Computed values

PBE0-D3(BJ)//ωB97X-D3(BJ) gives the gas-phase dissociative electron attachment e⁻ + SiPhCl3 → SiPhCl2⁻ + Cl (remark: not checked against measurements) a thermochemical threshold energy at 0 K of 2.41 eV.
r²SCAN gives oxygen at the carbon position next to oxygen at the carbon position (OC–OC) in 4H-SiC (P63mc) (4H polytype, charge 0, C1 symmetry, atom: the defect's O with the longer distance to its nearest Si, with 3 Si as neighbours) a single-atom (Einstein) wavenumber (stiffest axis, with all other atoms held) of 584 cm-1, a single-atom (Einstein) wavenumber (middle axis, with all other atoms held) of 489 cm-1 and a single-atom (Einstein) wavenumber (softest axis, with all other atoms held) of 404 cm-1.
HSE06//r²SCAN+rVV10 gives initially bare bixbyite Y2O3(111), after adsorbing 6.2 HF per nm² (1.94 nm² cell) (remark: a rebuilt layer, which a real surface needn't reach) a highest occupied level of the slab's upper half (relative to vacuum) of -6.09 eV and a lowest unoccupied level of the slab's upper half (relative to vacuum) of -1.02 eV.
r²SCAN gives a Zn atom (neighbours O at 1.92, 1.99, 2.02 and 2.09 Å; nearest metal Ga at 2.84 Å) in InGaZnO4 (amorphous, low density, 5.53 g/cm³) (pristine, quenched model 3) (remark: not checked against measurements; a learned potential made the glass) an initial-state Zn 1s binding-energy shift (relative to its element's mean in the defect-free film) of -0.04 eV.
r²SCAN+rVV10//rev-vdW-DF2 gives CH3CH2CH2CH on the Al/Ni-terminated (110) surface of NiAl (remark: the same calculation in rev-vdW-DF2 missed its lab check) a formation energy (against CH4(g) and H2(g)) of 3.49 eV.
ωB97X-D3(BJ) predicts that the gas-phase oxidative addition NbCp(CO)3 + NH3 → NbH(NH2)Cp(CO)3 has a Hirshfeld charge on the Nb in the product of 0.42 e.
rev-vdW-DF2 predicts that the reaction CCH2CH2CCCH2CHC* → CCH2CH2C* + CCH2CHC* on Ir(211) precovered with 3.7 O per nm² (1.09 nm² cell) has a C-C distance in the transition state (breaking bond) of 1.86 Å, a magnitude of the transition state's imaginary frequency (rigid slab) of 293 cm-1, a net Bader charge on the adsorbate in the transition state of -0.75 e and a zero-point correction to the forward barrier of -0.05 eV.
ωB97M-V//ωB97X-D3(BJ) gives the gas-phase dissociative ionization e⁻ + AlMe2(iPr) → AlMe(iPr)⁺ + CH3 + 2 e⁻ (remark: not checked against measurements) a thermochemical threshold energy at 0 K of 9.52 eV.
HSE06+rVV10 on r²SCAN+rVV10 geometries gives a single Pd atom on unsupported pristine monolayer hexagonal BN at 6% equibiaxial tensile strain (adatom at its adsorption site, supercell with 72 sheet atoms) a highest filled level relative to the vacuum (on the atom's side) of -5.60 eV and a lowest empty level relative to the vacuum (on the atom's side) of -2.25 eV.
r²SCAN gives silicon at the gallium position next to oxygen at the arsenic position (SiGa–OAs) in cubic GaAs (charge state 0) (remark: such values missed their lab check; one k-point can split like atoms by about 0.3 eV) an initial-state As 3d binding-energy shift from the perfect crystal (mean over 2 atoms 3.1 Å from the defect's centre) of 0.20 eV, an initial-state As 3d binding-energy shift from the perfect crystal (one atom 3.2 Å from the defect's centre) of 0.31 eV, an initial-state As 3d binding-energy shift from the perfect crystal (mean over 4 atoms 3.9 Å from the defect's centre) of -0.01 eV and an initial-state As 3d binding-energy shift from the perfect crystal (one atom 4.5 Å from the defect's centre) of 0.07 eV.
PBEsol + defect scattering theory gives off-center Cl on Os's site in Os2Al3 (I4/mmm) (remark: not checked against measurements; spin-orbit coupling would change it) a residual resistivity in the dilute limit (averaged over directions) of 60.1 μΩ cm per at.%.
ωB97M-V/SMD//B3LYP-D4 with no outer waters and a literature proton hydration energy predicts that the loss of H⁺ from [YCl(H2O)7]²⁺ to form [YCl(OH)(H2O)6]⁺ in aqueous solution (remark: this method missed its lab check; the method's mean absolute error on like measurements is 4.1 log units) has a pKa at 25 °C of 7.2 and a standard Gibbs energy of reaction at 25 °C of 41.0 kJ/mol.
HSE06-D3(BJ)//r²SCAN+rVV10 predicts that the reaction N-AlMe(OiPr)* + NH2 → N-Al(OiPr)(CH2)* + NH3 (hydrogen abstraction by a radical; following N-H* + AlMe2(OiPr) → N-AlMe(OiPr)* + CH4; the grafted Al is bonded to one N and one NH2 of the surface) on NH2/H-terminated AlN(10-10) (one NH2 per surface Al, one H per surface N) (simulation cell of area 0.93 nm²) (remark: not checked against measurements) has a reaction energy (from the separated reactants to the separated products) of -0.46 eV, a reaction energy (from the separated reactants to the adsorbed products, before desorption) of -0.71 eV and a desorption energy of the gaseous product of 0.24 eV.
harmonic transition-state theory on optB88-vdW//rev-vdW-DF2 predicts that *CH2C(O)O + *O → *CHC(O)O + *OH on Ru(10-11) (remark: the same calculation in rev-vdW-DF2 missed its lab check on barriers) has a log10 of the forward rate constant in s⁻¹ (200 °C, per site at unit coverages) of -2.7, a log10 of the forward rate constant in s⁻¹ (300 °C, per site at unit coverages) of 0.2, a log10 of the forward rate constant in s⁻¹ (400 °C, per site at unit coverages) of 2.2 and a log10 of the backward rate constant in s⁻¹ (300 °C, per site at unit coverages) of 5.0.
r²SCAN gives an O atom (bonded to 1 In, 1 Ga and 1 Zn; 3.12 Å from the defect) at interstitial H (charge -1; as H on metal; nearest metals Zn at 1.7 Å, In at 2.0 Å, In at 2.6 Å, Zn at 3.0 Å and Ga at 3.1 Å) in amorphous InGaZnO_x (In/Ga/Zn molar ratio 1/2/1) (remark: not checked against measurements; a learned potential made the glass; usually not the lowest form at this charge; without the cell's charged background, about 0.2 eV higher per unit of positive charge; with the core hole its sign may differ) an initial-state O 1s binding-energy shift (relative to its element's mean in the defect-free film) of -0.79 eV and an initial-state O 1s binding-energy shift (relative to the same atom without the defect) of 0.03 eV.
rev-vdW-DF2 predicts that the surface step MoF2* + H* ⟶ MoF* + HF* on Mo3Si(110) terminated by Si (remark: this method missed its lab check; the saddle is only one stage's, and another may be higher; DFT didn't follow the whole path) has an activation barrier from the separately adsorbed reactants of 1.25 eV.
r²SCAN+rVV10 gives polar Pca2₁ orthorhombic HfO2 (monodomain (101) film at a biaxial strain of -3%, Voigt axes set with 1 on the long axis and 3 on the polarization vector counted from the fluorite structure) (remark: not checked against measurements) a piezoelectric constant e33 of -1.86 C/m², a piezoelectric constant e31 of -1.46 C/m², a piezoelectric constant e32 of -2.00 C/m², a piezoelectric constant e15 of -0.24 C/m² and a piezoelectric constant e24 of 0.64 C/m².
GGA-PBEsol predicts that the Σ3 (111)[1-10] symmetric tilt grain boundary in rock-salt TaC (remark: not checked against measurements; sensitive to the k-points) has a grain boundary energy of 0.209 J/m².
a collision-limit estimate on CCSD(T)//PBE0-D3(BJ) predicts that the gas-phase reaction [AlMe2(vinyl)]2 → 2 AlMe2(vinyl) (remark: not checked against measurements) has a log10 of an upper bound on the high-pressure rate constant in s⁻¹ (200 °C) of 8.4, a log10 of an upper bound on the high-pressure rate constant in s⁻¹ (300 °C) of 10.4 and a log10 of an upper bound on the high-pressure rate constant in s⁻¹ (400 °C) of 11.8.
a collision-limit estimate on PBE0-D3(BJ) predicts that the gas-phase reaction TeCl2 → TeCl + Cl (remark: not checked against measurements; spin-orbit coupling is treated only roughly) has a log10 of an upper bound on the high-pressure rate constant in s⁻¹ (200 °C) of -12.0, a log10 of an upper bound on the high-pressure rate constant in s⁻¹ (300 °C) of -7.1 and a log10 of an upper bound on the high-pressure rate constant in s⁻¹ (400 °C) of -3.7.
r²SCAN predicts that the +2 charge state of the peroxide created when holes self-trap in amorphous 4:1:1 In-Ga-Zn oxide (remark: a learned potential made the glass; not checked against measurements, and a related check on crystals missed) has a standard deviation over sites at the top of the valence band of the transition level (+2/0) of 0.07 eV and a standard deviation over sites at the top of the valence band of the transition level above valence band (+2/0) of 0.06 eV.
r²SCAN gives an In atom (neighbours O at 2.04, 2.07, 2.10, 2.16 and 2.27 Å; nearest metal In at 3.09 Å; 3.1 Å from the defect) at interstitial H (charge +1; as a hydroxyl; nearest metals Ga at 2.4 Å, In at 2.7 Å, Ga at 2.8 Å, In at 2.9 Å and In at 3.1 Å) in amorphous In-Ga oxide (In:Ga = 1:1) (remark: such values missed their lab check, which had only other elements; a learned potential made the glass; includes a lasting rearrangement of the glass) a quadrupole coupling C_Q of ¹¹⁵In of -318 MHz and a field-gradient asymmetry η of 0.46.
a collision-limit estimate on CCSD(T)//PBE0-D3(BJ) predicts that the gas-phase reaction BH2(OtBu) → BH2 + OtBu (remark: not checked against measurements) has a log10 of an upper bound on the high-pressure rate constant in s⁻¹ (200 °C) of -46.0, a log10 of an upper bound on the high-pressure rate constant in s⁻¹ (300 °C) of -34.7 and a log10 of an upper bound on the high-pressure rate constant in s⁻¹ (400 °C) of -26.7.
PBEsol on HSE06 geometries gives a vacancy of N next to a vacancy of Si in Si2N2O (Cmc21) (charge +1, spin 1, about C1 symmetry, nucleus: N with 1 N at 1.40 Å and 2 Si at 1.87 to 1.93 Å, 3.67 Å from the atom with the most spin) an isotropic ¹⁴N hyperfine coupling a of 5.97 MHz, an axial ¹⁴N hyperfine coupling b (A∥ = a + 2b) of 9.95 MHz, a quadrupole coupling eQVzz/h of ¹⁴N of 3.93 MHz and a net spin on the atom (in its Voronoi cell) of 0.389 electrons.